Simulation summary

hybrid DFT (HSE06) run on MgO (Fm-3m), F on O's site next to Sc on Mg's site, charge 0, spin 1, about Cs symmetry, nucleus: O with 6 Mg at 2.10 to 2.14 Å, 3.59 Å from the atom with the most spin, mean of 2 alike (remark: the ground state is unsure) finished: isotropic ¹⁷O hyperfine coupling a = -18.3 MHz, axial ¹⁷O hyperfine coupling b (A∥ = a + 2b) = -1.01 MHz, quadrupole coupling eQVzz/h of ¹⁷O = 0.29 MHz, field-gradient asymmetry η = 0.71, net spin on the atom (in its Voronoi cell) = 0.021 electrons, net s spin on the atom (in its PAW sphere) = 0.004 electrons
transition-state theory on r²SCAN+rVV10 run on otherwise adsorbate-free Si(001)(2×1) whose topmost atomic layer is Ge, reaction C3H7* → H* + C3H6(g) (β-hydride elimination; the group's β H atom goes to a surface Ge atom that is two bonds from its site) at the two atoms of one dimer (Ge-C3H7 and Ge-H), simulation cell of area 2.36 nm² (remark: not checked against measurements; a spin crossing wasn't calculated; a state with two lone dangling bonds may have a lower, spin-polarized form; the products lie above the transition state) finished: log10 of the rate constant of crossing the barrier in s⁻¹ (400 °C) = 2.2, log10 of the rate constant of crossing the barrier in s⁻¹ (600 °C) = 4.7, log10 of the rate constant of crossing the barrier in s⁻¹ (800 °C) = 6.2, log10 of the rate constant of crossing the barrier in s⁻¹ (1000 °C) = 7.3
PBEsol on r²SCAN geometries run on Ti₅Si₃ (P6₃/mcm, no. 193), vacancy-mediated migration of Ga, substituting for Ti, as a complex with a vacant Ti site (remark: not checked against measurements; an upper bound; activation energies built on it missed their lab check) finished: migration barrier (along [001]) = 2.49 eV, upper bound on the migration barrier (in all three dimensions) = 2.83 eV, top of the highest hop in which the guest moves (above the lowest guest-vacancy pair) = 0.90 eV
harmonic transition-state theory on optB88-vdW//rev-vdW-DF2 run on the reaction CH3CH(CH3)OH* → CH3CH(CH3)O* + H* on Ru(0001) precovered with 1.3 cod per nm², 1.59 nm² cell, cod: 1,5-cyclooctadiene (remark: the same calculation in rev-vdW-DF2 missed its lab check on clean surfaces' barriers; any barrier to entering the layer is left out; may be too fast, as any rise to the separated fragments isn't counted) finished: log10 of the reaction probability per collision from the gas (300 °C, if the layer doesn't block it) = -0.5
HSE06 ΔSCF on r²SCAN+rVV10 geometries run on bare α-Al₂O₃ (11̄02) substrate, surface Al atom (bonded to 5 O, and to S of the adsorbate; level with the adsorbate-free surface's top heavy atom) beside reacted EtSH (split into C2H5S (on Al) and H (on O)), at a coverage of 0.82/nm² (remark: its lab check passed, but had no case like this; other products may be lower) finished: core-level Al 2p3/2 binding-energy shift (relative to the substrate's own line) = -0.22 eV
DFT (r2SCAN) run on w-AlN, Mo at the Al position, total magnetic moment 2 μB for q = +1 and 1 μB for q = 0 (remark: the spin is unsure; such barriers missed their lab check, and real ones can be far lower) finished: Marcus capture barrier (electron capture at charge +1) = 0.27 eV, Marcus capture barrier (hole capture at charge 0) = 2.38 eV
transition-state theory on r²SCAN+rVV10 run on vitreous TiSi₂O₆, reaction Si-O + NH3 → Si-NH2 + H-O of one molecule with one Si-O bond, reaction at Si in 4-fold O coordination, cleaving a representative 1.6 Å bond to O that is linked to 1 Si and 2 Ti at 100° and 151° to the cleaved bond (remark: not checked against measurements; a learned potential made the glass; other bonds change too; includes the molecule's move from another atom, where it may react more easily; the attacked bond doesn't fully break; no tunnelling or back reaction) finished: log10 of the prefactor in s⁻¹ (including the zero-point term, 25 °C) = 15.4, log10 of the prefactor in s⁻¹ (including the zero-point term, 400 °C) = 14.0, log10 of the prefactor in s⁻¹ (including the zero-point term, 900 °C) = 13.6
r²SCAN-D4/SMD//B3LYP-D4 run on aqueous-phase Si–N bond breaking by H₃PO₄ in silicon nitride modeled by the Si(NH₂)₂(OH)-NHSiH₃ cluster, etchant 1 mol dm⁻³, 1 additional explicit solvent water, associative mechanism (remark: this method missed its lab check; the change with temperature is unreliable; probably overstates the barrier, as another protonated group would leave first; ωB97M-V's Si-N barriers are far below those from measured etch rates) finished: log10 of the Eyring rate per bond in s⁻¹ (80 °C, 1 mol/L of etchant) = 7.9, log10 of the Eyring rate per bond in s⁻¹ (160 °C, 1 mol/L of etchant) = 8.7
HSE06 at r²SCAN's lattice run on alpha-GaN, Na at the Ga position, charge state +1, C_3v symmetry (remark: the ground state's spin is unsure) finished: mean distance from Na to 4 N neighbours (for the defect's Na) = 2.230 Å
r²SCAN ΔSCF on r²SCAN+rVV10 geometries run on adsorbate-free Pd (111) facet, Ge atom (in GeH; bonded to H, and to 3 Pd of the surface) of reacted GeH4 (split into GeH (on Pd) and 3 × H (on Pd)), at a coverage of 0.95/nm² (remark: not checked against measurements; a 3p hole stands in for the 3d one; other products may be lower) finished: core-level Ge 3d5/2 binding-energy shift (relative to Ge bonded to 4 H in gaseous GeH4, after adding the adsorbate-free surface's work function) = -2.42 eV, initial-state part of the Ge 3d5/2 shift (relative to Ge bonded to 4 H in gaseous GeH4, after adding the adsorbate-free surface's work function) = 1.48 eV, final-state (screening) part of the Ge 3d5/2 shift (relative to Ge bonded to 4 H in gaseous GeH4, after adding the adsorbate-free surface's work function) = -3.90 eV
optB88-vdW//rev-vdW-DF2 run on AlH(N(CH3)2)2 adsorbed on Al/Ru-terminated RuAl(110) (remark: the same calculation in rev-vdW-DF2 missed its lab check) finished: adsorption energy (negative if bound) = -3.40 eV, formation energy (against Al(s), CH4(g), NH3(g) and H2(g)) = -0.02 eV
TASK run on aluminum vacancy near the interface of (0001)-oriented Al₀.₂₅Ga₀.₇₅N with Al₂O₃, 0.8 Å into Al₀.₂₅Ga₀.₇₅N from interface 1, Ga-face Al₀.₂₅Ga₀.₇₅N (0001) / Al₂O₃, mixed 3 N, 1 O coordination (remark: one site in one model; the defect moves or rebonds away from this site; includes a wider rearrangement of the stack; not converged with the cell's size; the same calculation in HSE06 missed its lab check) finished: effective correlation energy U (charge +3) = 1.47 eV, effective correlation energy U (charge +2) = 0.14 eV
r²SCAN+rVV10//rev-vdW-DF2 run on surface reaction cyclo[CH(SiI₂)CHCHCHCH]* → cyclo[CH(SiI)CHCHCHCH]* + I* over the Si-terminated (021) facet of C49-phase TiSi₂ (axes a < c < b) (remark: not checked against measurements) finished: reaction energy (each species adsorbed separately) = -1.20 eV
ωB97M-V/SMD//B3LYP-D4 run on first transition state in the aqueous cleavage of the Si-Si bond of SiH-Si at a corner of a ten-atom cage cut from silicon and capped with H, as on a (111) face (a cluster model of silicon) by HF2⁻ with NH4⁺, 3 further explicit waters, etchant at 1 mol/L, its parts already together, associative path; at this point: Si-F forms and 2 H transfers finished: Si-Si Wiberg bond order (bond to the leaving group) = 0.83, intrinsic atomic orbital charge on the central Si = 0.29 e, intrinsic atomic orbital charge on the leaving Si = 0.08 e, Si-F Wiberg bond order (forming bond) = 0.20
DFT (r2SCAN) run on amorphous InZnO_x (In/Zn = 2/1), O atom (bonded to 3 In and 1 Zn; 3.79 Å from the defect) at interstitial H (charge -1; as H on metal; nearest metals In at 1.8 Å, In at 1.9 Å, In at 3.0 Å, In at 3.4 Å and Zn at 3.7 Å) (remark: such values missed their lab check; a learned potential made the glass; usually not the lowest form at this charge; includes a lasting rearrangement of the glass) finished: quadrupole coupling C_Q of ¹⁷O = 2.06 MHz, field-gradient asymmetry η = 0.45
ωB97X-D3(BJ) run on reactant complex of the gas-phase oxygen transfer Rh(hfac)(CO) + N2O → RhO(hfac)(CO) + N2, singlet; hfac: hexafluoroacetylacetonate finished: N-O distance (bond that the reaction breaks) = 1.18 Å, N-O Mayer bond order (bond that the reaction breaks) = 1.86, Rh-O distance (bond that the reaction forms) = 4.29 Å, Rh-O Mayer bond order (bond that the reaction forms) = 0.03